Task: estimate the MACE-MPA-0 (machine-learned potential) result for ordered Sn0.25Si0.75 (P1, #1) (remark: doubtful).
Answer: enthalpy of mixing ΔH_mix with respect to pure R-3 silicon and R-3 tin 117.0 meV/atom